At the DFT-HSE06 level, oxygen interstitial defect in a-In-Ga-O, In/Ga = 3/1 (mean over 3 sites with 3 In + 1 Ga around the defect's anion, Fermi level at the conduction band minimum, against ½O2) (remark: a learned potential made the glass; not checked against measurements, and a related check on crystals missed) shows an energy of formation for charge state -2 of -0.31 eV.
According to TASK, the oxygen-vacancy–hydrogen complex near the interface of o-HfO2(100) grown on a-SiO2 (at a depth of 0.3 Å in orthorhombic HfO2, measured from interface 1) (remark: one site in one model; shallow levels aren't counted; the passivant doesn't stay bonded at the defect; includes a wider rearrangement of the stack; its depth differs with its charge) has a thermodynamically stable charge state at EF = E_VBM of orthorhombic HfO2 of 3 e and a thermodynamically stable charge state at EF = E_CBM of orthorhombic HfO2 of -1 e.
According to r2SCAN with a full core hole, an O atom (neighbours Ga at 1.80 Å (which has 4 O), Ga at 1.82 Å (4 O), Zn at 1.97 Å (5 O)) in non-crystalline Ga-Zn oxide of metal composition Ga:Zn = 5:1 (pristine, quenched model 7, 1 eV broadening, energies calibrated against the measured ZnO peak) (remark: such values missed their lab check; a learned potential made the glass) has a X-ray absorption onset E_onset at the O K edge (0.25 Mb criterion) of 532.60 eV, an intensity-weighted mean energy of the O K-edge absorption (528–548 eV) of 539.10 eV, a position of the 1st of 3 absorption peaks at the O K edge of 536.2 eV, an absorption peak position E_peak at the O K edge (peak 2 of 3) of 537.8 eV and an O K-edge XAS peak energy E_peak (3rd of 3) of 543.0 eV.
At the binary-encounter-Bethe (BEB) theory on G0W0 levels//ωB97X-D3(BJ) level, gaseous AlMe2(OH) (name: hydroxodimethylaluminium) (remark: not checked against measurements) shows a 100 eV total electron ionisation (EI) cross-section of 11.1 Å², a 200 eV total electron ionisation (EI) cross-section of 8.74 Å², a 500 eV total electron ionisation (EI) cross-section of 5.09 Å² and a 1000 eV total electron ionisation (EI) cross-section of 3.08 Å².
According to RPBE on r2SCAN+rVV10 geometries, a wurtzite Al0.67Sc0.33N(0001) capacitor with short-circuited Mo(110) electrodes (8 cation planes thick, ordered alloy with zigzag chains of the rarer cation, bcc Mo strained to fit the film, abrupt single-domain model, with Ta in place of the metal of the electrode's first plane at its top interface, polarized away from the top interface) (remark: the same calculation in HSE06 missed its lab check) has an EC − EF at the interface that the polarisation points away from of 0.64 eV, an electron SBH at the interface on the head side of the polarization vector of 1.32 eV, a p-type Schottky barrier with polarisation pointing away from the interface of 2.38 eV and an EF − EV at the interface that the polarisation points towards of 1.71 eV.
According to HISS, a defect pair of P incorporated on the Si sublattice and the N vacancy in β-Si3N4 (N site with Si coordination number 3 and average bond distance 1.74 Å, supercell moment 1 μB for charge +1, 0 μB for charge 0) (remark: one charge is never the lowest (negative U); such values missed their lab check) has a relaxation energy in charge state +1, from the equilibrium geometry of charge state 0 of 0.95 eV, a Huang–Rhys factor S for relaxation in charge state +1 from the geometry of charge state 0 of 19, a 1D effective phonon energy ħΩ, charge +1, +1/0 CCD of 43 meV, a relaxation energy in charge state 0, from the equilibrium geometry of charge state +1 of 1.10 eV, a Huang–Rhys factor S for relaxation in charge state 0 from the geometry of charge state +1 of 19 and a 1D effective phonon energy ħΩ, charge 0, +1/0 CCD of 52 meV.
According to TASK on r2SCAN geometries, InAlP2 (P-4m2) with a substitutional Mg concentration of 6.8×10²⁰/cm³ (6.25% of In lattice sites) (ordered alloy phase, periodic dopants in the neutral charge state, undoped r2SCAN lattice vectors, spin-orbit effects omitted) (remark: the same calculation in HSE06 missed its lab check; the band edge that is followed isn't the host's outermost in this method) has a computed ΔEg on doping (host-like band edges) of 0.020 eV.
At the PBEsol ΔSCF on r2SCAN+rVV10 geometries level, a C atom (in C12H14Hf; bonded to 3 H and C; 1.1 Å above the adsorbate-free surface's top heavy atom) of the adsorbed product of the step O-H* + O-Hf(MeCp)2(OMe)* → (O)2Hf(MeCp)2* + MeOH (earlier: Hf(MeCp)2Me(OMe) binds at O-H and loses Me as CH4) on hydroxylated monoclinic HfO2(-111) surface (2.3 terminal OH/nm², 2.3 bridging OH/nm²) (0.76 nm⁻² coverage) (remark: not checked against measurements; the product may have lower forms) shows a core-level C 1s binding-energy shift (relative to C bonded to 3 H and C in gaseous Hf(MeCp)2Me(OMe)) of -0.30 eV.
According to DFT-PBEsol, manganese at the coincidence-site-lattice interface between copper (111) and tantalum-terminated rock-salt TaN(111) (1 solute per 0.72 nm², 13:9 surface unit cell match, twist angle 13.9°, TaN strain -2.3% and -2.3%) (remark: the same calculation in r2SCAN missed its lab check; an idealized interface, with no sites tried inside the TaN; the partner has distorted; the conductor would break within itself first) has a Rice-Wang embrittlement energy per solute atom, signed negative for embrittlers and positive for cohesion enhancers, solute ending up on the TaN fracture surface of 0.30 eV.
According to HSE06-D3(BJ)//r2SCAN+rVV10, the reaction O-H* + Ta(NtBu)(NEtMe)3 → O-Ta(NtBu)(NEtMe)2* + HNEtMe (first ligand exchange) on SiO2(101) (α-cristobalite, 4.9 single silanols/nm²) (simulation box cross-sectional area: 1.63 nm2) has a computed initial band gap Eg of the thin slab with its surface states of 7.76 eV, a position of the slab's highest filled level on the vacuum scale prior to the reaction step of -9.20 eV, a pre-reaction slab LUMO (vs. vacuum) of -1.44 eV, a computed thin-slab Eg including surface states after reaction and desorption of any gaseous byproduct of 5.22 eV, an E_HOMO − E_vac of the slab after the reaction step with any gaseous product removed of -6.13 eV and a slab ε_LUMO referenced to the vacuum level (after the step, any evolved gas removed) of -0.91 eV.
At the DFT-HSE06 level, Ni incorporated on the Si sublattice in 3C-SiC [F-43m, cubic] (3C polytype, charge 0, spin 1, about Cs symmetry, nucleus: Si with 4 C at 1.88 to 1.90 Å, 3.09 Å from the atom with the most spin) shows a Voronoi spin population of the atom of 0.003 electrons, an integrated s spin density inside the atomic PAW sphere of 0.002 electrons, an integrated p spin density inside the atomic PAW sphere of 0.003 electrons and a d-orbital spin population in the atom's PAW sphere of -0.002 electrons.
At the r2SCAN on HSE06 geometries level, a defect pair of Y incorporated on the Al sublattice and the O vacancy in α-Al2O3 [R-3c, rhombohedral] (charge -1, spin 1/2, about C1 symmetry, nucleus: Al with 5 O at 1.82 to 2.05 Å, 2.7 Å from the atom with the most spin) shows a ²⁷Al quadrupolar coupling constant of -10.7 MHz and a Voronoi spin population of the atom of 0.229 electrons.
At the PBEsol ΔSCF on r2SCAN geometries level, a defect pair of F incorporated on the Te sublattice and the Cd vacancy in zinc-blende CdTe [F-43m, cubic] (charge +1, atom: Te with 1 Te at 2.81 Å and 2 Cd at 2.87 to 2.91 Å, 2.2 Å from the defect) (remark: such values missed their lab check, which had only other elements; less sure, as charge may have moved towards the hole) shows a Te 3d binding energy shift with respect to the pristine bulk of 0.58 eV.
According to DFT-r2SCAN, an H atom (neighbours Ga at 1.74 Å (which has 3 O), Ga at 1.76 Å (3 O); nearest O at 2.68 and 2.69 Å) at an O vacancy holding one H (charge +1; as H on metal; the missing O was bonded to 1 In and 2 Ga; nearest metals Ga at 1.8 Å, Ga at 1.9 Å, In at 2.4 Å, Ga at 3.2 Å and Ga at 3.5 Å) in amorphous In-Ga-Zn-O (In:Ga:Zn = 1:4:1) (remark: such values missed their lab check, which had only other elements; a learned potential made the glass) has a ²H quadrupole coupling C_Q (eQV_zz/h) of 0.065 MHz and a quadrupole asymmetry parameter η of 0.38.
At the DFT-HSE06 level, a defect pair of Ca incorporated on the Ga sublattice and an interstitial Li atom in monoclinic Ga2O3 (charge +1, spin 1/2, on the Ga site with 6 O at a mean 2.00 Å, about C1 symmetry, nucleus: O with 2 Ga at 1.91 to 2.07 Å and 1 Ca at 2.31 Å, with the most spin) shows an integrated p spin density inside the atomic PAW sphere of 0.676 electrons.
At the ωB97X-D3(BJ) level, the gas-phase addition Mo((CH3)3CN)2Cl2 + SiH4 → Mo((CH3)3CNH)((CH3)3CN)(SiH3)Cl2 shows a Hirshfeld charge on Mo in the product of 0.61 e.